DFT results

Q: What does HSE06 + transition-state theory with a kT/h prefactor give for a regular O atom near the interface of SiO2 on Si0.75Ge0.25(001) strained to Si (0.5 Å into the amorphous SiO2 from interface 1, total charge +1, reaction: H in a bond of the channel → H on the interface's O) (remark: one path at one site in one model; not checked against measurements)?
A: The log10(k_rev/s⁻¹) with zero-point energy correction at 125 °C is -2.0 and the log10(k_rev/s⁻¹) with zero-point energy correction at 400 °C is 4.3.